Calculations on ScPd2InGa2 in P-3m1 with DFT-r2SCAN yield a magnitude of the Pd quadrupole coupling constant of 99.5 MHz, a Pd NQR frequency ν_NQR (highest line) of 29.9 MHz, an In-site V_zz of -7.82 ×10²¹ V/m², an asymmetry parameter η of the In EFG tensor of 0.00, a magnitude of the In quadrupole coupling constant of 146 MHz and an In NQR frequency ν_NQR (highest line) of 24.3 MHz.

With DFT-r2SCAN, we obtain for La3In3Al2 in Cmcm a magnetic moment per atom of 0.23 μB/atom.